Computed values

Task: estimate the r2SCAN+rVV10 result for SrAs2S4 [P1].
Answer: F_vib(50 K) 34 meV/atom, F_vib(100 K) 29 meV/atom, F_vib(200 K) 9 meV/atom, F_vib(298 K) -22 meV/atom, F_vib(600 K) -157 meV/atom and F_vib(1000 K) -396 meV/atom

Q: What does DFT-r2SCAN give for Sr3In2Ge3O12 [Ia-3d]?
A: The F_vib(50 K) is 65 meV/atom, the F_vib(100 K) is 64 meV/atom, the F_vib(200 K) is 54 meV/atom, the F_vib(298 K) is 38 meV/atom, the F_vib(600 K) is -51 meV/atom and the F_vib(1000 K) is -223 meV/atom.

Task: estimate the DFT-r2SCAN result for Sr10(PO4)6S [P-3].
Answer: F_vib(50 K) 77 meV/atom, F_vib(100 K) 74 meV/atom, F_vib(200 K) 63 meV/atom, F_vib(298 K) 44 meV/atom, F_vib(600 K) -47 meV/atom and F_vib(1000 K) -220 meV/atom

Q: What does r2SCAN+U give for BaLa2Cr2O7 [I4/mmm]?
A: The F_vib(50 K) is 58 meV/atom, the F_vib(100 K) is 56 meV/atom, the F_vib(200 K) is 46 meV/atom, the F_vib(298 K) is 27 meV/atom, the F_vib(600 K) is -67 meV/atom and the F_vib(1000 K) is -248 meV/atom.

Task: estimate the DFT-r2SCAN result for ScAl2CON [R-3m].
Answer: F_vib(50 K) 85 meV/atom, F_vib(100 K) 84 meV/atom, F_vib(200 K) 80 meV/atom, F_vib(298 K) 69 meV/atom, F_vib(600 K) 6 meV/atom and F_vib(1000 K) -132 meV/atom

Task: estimate the r2SCAN+rVV10 result for C12H8FeMoN2O4 [P21/m].
Answer: F_vib(50 K) 181 meV/atom, F_vib(100 K) 180 meV/atom, F_vib(200 K) 174 meV/atom, F_vib(298 K) 164 meV/atom, F_vib(600 K) 113 meV/atom and F_vib(1000 K) 6 meV/atom

Q: What does DFT-r2SCAN give for V4MoS8 [P63/mmc]?
A: The F_vib(50 K) is 52 meV/atom, the F_vib(100 K) is 51 meV/atom, the F_vib(200 K) is 42 meV/atom, the F_vib(298 K) is 24 meV/atom, the F_vib(600 K) is -71 meV/atom and the F_vib(1000 K) is -253 meV/atom.

Task: estimate the r2SCAN+rVV10 result for Sr3InP3 [Pnma].
Answer: F_vib(50 K) 29 meV/atom, F_vib(100 K) 25 meV/atom, F_vib(200 K) 5 meV/atom, F_vib(298 K) -26 meV/atom, F_vib(600 K) -165 meV/atom and F_vib(1000 K) -409 meV/atom

Task: estimate the DFT-r2SCAN result for Y10Mn13C18 [I-43m].
Answer: F_vib(50 K) 68 meV/atom, F_vib(100 K) 67 meV/atom, F_vib(200 K) 58 meV/atom, F_vib(298 K) 42 meV/atom, F_vib(600 K) -43 meV/atom and F_vib(1000 K) -210 meV/atom

Task: estimate the r2SCAN+rVV10 result for barium ditelluride (BaTe2) [I4/mcm].
Answer: F_vib(50 K) 14 meV/atom, F_vib(100 K) 5 meV/atom, F_vib(200 K) -30 meV/atom, F_vib(298 K) -76 meV/atom, F_vib(600 K) -262 meV/atom and F_vib(1000 K) -569 meV/atom

Q: What does DFT-r2SCAN give for CuRuF6 [P-1]?
A: The F_vib(50 K) is 55 meV/atom, the F_vib(100 K) is 53 meV/atom, the F_vib(200 K) is 41 meV/atom, the F_vib(298 K) is 21 meV/atom, the F_vib(600 K) is -79 meV/atom and the F_vib(1000 K) is -268 meV/atom.

Q: What does DFT-r2SCAN give for BaZnB2O5 [C2]?
A: The F_vib(50 K) is 94 meV/atom, the F_vib(100 K) is 92 meV/atom, the F_vib(200 K) is 81 meV/atom, the F_vib(298 K) is 64 meV/atom, the F_vib(600 K) is -18 meV/atom and the F_vib(1000 K) is -178 meV/atom.